DFT results

formula & system & functional & remark & result \\
\hline
aqueous cleavage of the Si-O bond of SiF3-OAs(OH)2 (a cluster model of arsenic-doped oxide) by acid hydrolysis with H3O⁺ & 3 added explicit waters, c(etchant) = 1 mol/L, along the associative path & LC-ωPBE-D3(BJ)/SMD//B3LYP-D4 & this method missed its lab check; probably too high, as the hydronium must stay beside the bond & fourth transition-state free energy with respect to infinitely separated reactants (silicon–oxygen bond cleavage, 25 °C) 56.6 kJ/mol; ΔGPC relative to isolated reactants (T = 25 °C) 40.2 kJ/mol \\
Ge-Sn bond breaking by F⁻(aq) in GeSn modeled as a GeF₃-SnH₃ cluster & 3 added explicit waters, c(etchant) = 1 mol/L, along the associative path & PBE0-D3(BJ)/SMD//B3LYP-D4 & this method missed its lab check & Gibbs energy of the Ge–O bond-forming transition state TS4 referenced to infinitely separated reactants at 25 °C 115.7 kJ/mol; Gibbs energy of the fourth intermediate relative to the separated reactants (with the bond broken and a new group on the center, 25 °C) 80.3 kJ/mol; Gibbs free energy change from the isolated reactants to the fifth transition state, which involves 2 hydrogen transfers, at 25 °C 102.0 kJ/mol; ΔGPC relative to isolated reactants (T = 25 °C) 16.0 kJ/mol \\